transition-state theory on rev-vdW-DF2//r2SCAN+rVV10 run on bare W(110), reaction Mo(MeCp)(CO)2(NO) → O* + C8H7MoNO2* (Mo(MeCp)(CO)2(NO) = dicarbonyl(methylcyclopentadienyl)(nitrosyl)molybdenum) at a full inhibitor layer of butanethiol (bound by BuSH → C4H9S* + ½ H2; 6.1 per nm²), less one molecule per cell,, 1.48 nm² cell, gas at 10 Pa (remark: not checked against measurements; from a constrained structure, not a true saddle; the inhibitors move aside, over an unknown barrier; the reference layer relaxed to a lower form; the top may be a constrained point on the way into the layer; with estimated vibrations) finished: log10(k/s⁻¹) from the adsorbed state at 250 °C = -8.1
transition-state theory on rev-vdW-DF2//r2SCAN+rVV10 run on amorphous MoO3 with 4.1 OH per nm² (a model of molybdenum's native oxide), carrying the product of MoOCl4 → MoOCl3* + Cl*, reaction MoOCl3* + H2 → MoHCl3(OH)*, 1.46 nm² cell, gas at 10 Pa (remark: not checked against measurements; one patch of a glass that a learned potential made; the precursor's own reaction is doubtful; with estimated vibrations) finished: log10(k/s⁻¹) from the adsorbed state at 250 °C = -12.1
transition-state theory on rev-vdW-DF2//r2SCAN+rVV10 run on Ru (0001), bare, reaction Hf(NMe2)4 → C8H23HfN4* + H* (by C-H scission; Hf(NMe2)4 = tetrakis(dimethylamido)hafnium) at a full inhibitor layer of butylsilane (bound by SiH3(nBu) → SiC4H10* + H2; 6.3 per nm²), 1.57 nm² periodic slab, gas held at 10 Pa (remark: not checked against measurements; a surface atom is drawn up, over an unknown barrier; from a constrained structure, not a true saddle; the inhibitors move aside, over an unknown barrier; the reference layer relaxed to a lower form; with estimated vibrations) finished: log10(k/s⁻¹) from the adsorbed state at 250 °C = -61.6
transition-state theory on optB88-vdW//r2SCAN+rVV10 run on amorphous Si3N4 with surface densities of 4.3 NH2 and 4.3 NH per nm², reaction Ru(acac)2(CO)2 → Ru(acac)2(CO)* + CO (Ru(acac)2(CO)2 = bis(acetylacetonato)dicarbonylruthenium), 2.33 nm² periodic slab, gas held at 10 Pa (remark: r2SCAN+rVV10 missed its lab check on sticking probabilities; its edge-sharing tetrahedra may be unusually reactive; one patch of a glass that a learned potential made; the saddle may be that of another motion; the slab has a lower form; with estimated vibrations) finished: log10(k/s⁻¹) from the adsorbed state at 250 °C = -7.2
transition-state theory on HSE06-D3(BJ)//r2SCAN+rVV10 run on amorphous HfO2 with 6.7 OH per nm², reaction SiMe3(NEt2) → SiMe3* + NEt2* (with one of the surface's OH pulled off it and onto the Si, so that the unit has no bond to the surface; SiMe3(NEt2) = (diethylamino)trimethylsilane), 1.19 nm² cell, gas at 10 Pa (remark: r2SCAN+rVV10 missed its lab check on sticking probabilities; one patch of a glass that a learned potential made; with estimated vibrations) finished: log10(k/s⁻¹) from the adsorbed state at 250 °C = -5.2
transition-state theory on rev-vdW-DF2//r2SCAN+rVV10 run on bare TiN(100), reaction [C7H8N]* + Ru(EtCp)2 → EtCp* + [C7H8N]Ru(EtCp) (Ru(EtCp)2 = bis(ethylcyclopentadienyl)ruthenium) at a full inhibitor layer of p-toluidine (bound by toluidine → C7H8N* + ½ H2; 5.6 per nm²), less one molecule per cell,, 1.78 nm² cell, gas at 10 Pa (remark: not checked against measurements; a surface atom is drawn up, over an unknown barrier; an inhibitor lifts off the surface, over an unknown barrier; from a constrained structure, not a true saddle; its electronic state is in doubt; with estimated vibrations) finished: log10(k/s⁻¹) from the adsorbed state at 250 °C = -54.9
transition-state theory on optB88-vdW//r2SCAN+rVV10 run on amorphous Al2O3 with 7.2 OH per nm², reaction O-[C8H11O2Si]* + MoO2Cl2 → O-MoOCl2(O[C8H11O2Si])* at a full inhibitor layer of trimethoxy(phenyl)silane (bound by SiPh(OMe)3 + H* → SiC8H11O2* + CH4O; 1.8 per nm²), 1.11 nm² cell, gas at 10 Pa (remark: not checked against measurements; a higher saddle may lie on the way; an unconfirmed saddle; one patch of a glass that a learned potential made; the slab has a lower form; with estimated vibrations) finished: log10(k/s⁻¹) from the adsorbed state at 400 °C = 10.9
transition-state theory on HSE06-D3(BJ)//r2SCAN+rVV10 run on a-Ta2O5 slab with 4.7 surface OH per nm², reaction MoCl5 → MoCl4* + Cl* at a full inhibitor layer of aniline (bound by aniline + OH* → C6H6N* + H2O; 3.9 per nm²), 1.27 nm² periodic slab, gas held at 10 Pa (remark: not checked against measurements; from a constrained structure, not a true saddle; its electronic state is in doubt; one patch of a glass that a learned potential made; the adsorbed precursor is ionized, so this holds only at about one per cell; the constraint may raise the top; the slab has a lower form; with estimated vibrations) finished: log10(k/s⁻¹) from the adsorbed state at 400 °C = -2.5